OH adsorbed on Ir(111)-(2×2)-O with 0.25 ML O in fcc hollows, adsorbed without dissociation, 0.98/nm²; r2SCAN+rVV10; shortest bond from adsorbate O to surface Ir: 1.95 Å; largest change in d(O–H) from the free to the adsorbed molecule: -0.005 Å